First-principles data

a-MoO₃ surface (4.1 OH nm⁻²) representing the native oxide of molybdenum, reaction O-H* + MoCl5 → O-MoCl4* + HCl at a full inhibitor layer of (dimethylamino)trimethylsilane (bound by SiMe3(NMe2) + H* → SiC3H9* + C2H7N; 2.7 per nm²), less one molecule per cell,, 1.46 nm² cell by r2SCAN+rVV10 (remark: not checked against measurements; from a constrained structure, not a true saddle; one patch of a glass that a learned potential made; the products lie above the transition state) => transition-state energy (relative to the separated reactants) -0.54 eV, shift of the transition-state energy by the inhibitor (inhibited less uninhibited surface, each at its best site) -0.24 eV
amorphous HfO2 with 6.7 OH per nm², reaction O-H* + Hf(MeCp)2Me2 → O-Hf(MeCp)2Me* + CH4 (Hf(MeCp)2Me2 = dimethylbis(methylcyclopentadienyl)hafnium) at a full inhibitor layer of acetylacetone (enol) (bound by Hacac + OH* → C5H7O2* + H2O; 3.3 per nm²), 1.19 nm² cell, gas at 10 Pa by transition-state theory on optB88-vdW//r2SCAN+rVV10 (remark: not checked against measurements; from a constrained structure, not a true saddle; one patch of a glass that a learned potential made; the final products' energy is unknown; with estimated vibrations) => log10 of the net rate per site in s⁻¹, ignoring competing reactions (150 °C) -35.9, log10 of the net rate per site in s⁻¹, ignoring competing reactions (250 °C) -29.7, log10 of the net rate per site in s⁻¹, ignoring competing reactions (350 °C) -25.4
Co native oxide surface model: wurtzite CoO(0001), 5.7 OH/nm², all bridging, reaction [C6H6N]* + Ru(tmm)(CO)3 → [C6H6N]Ru(tmm)(CO)2* + CO (Ru(tmm)(CO)3 = tricarbonyl(trimethylenemethane)ruthenium) at a full inhibitor layer of aniline (bound by aniline + OH* → C6H6N* + H2O; 3.6 per nm²), less one molecule per cell,, 1.40 nm² cell by HSE06-D3(BJ)//r2SCAN+rVV10 (remark: not checked against measurements; other bonds change too) => reaction energy (from the separated reactants to the adsorbed products) 1.40 eV, reaction energy (from the separated reactants to the separated products) 1.54 eV
methylated amorphous SiO2 (a model of SiOCH), with 2.8 Si-CH3 and 1.4 OH per nm², carrying the product of O-H* + Mo(cht)(CO)3 → O-Mo(CO)3(cht·H)*, reaction Mo(CO)3(cht·H)* + H2 → MoH(CO)3(cht·H)* + H* (with that H on an atom that held the fragment), 1.45 nm² cell, gas at 10 Pa by transition-state theory on rev-vdW-DF2//r2SCAN+rVV10 (remark: not checked against measurements; a higher saddle may lie on the way; one patch of a glass that a learned potential made; the precursor's own reaction is doubtful; the slab may have a lower form; with estimated vibrations) => log10 of the rate constant of the reaction from the adsorbed state in s⁻¹ (250 °C) 0.7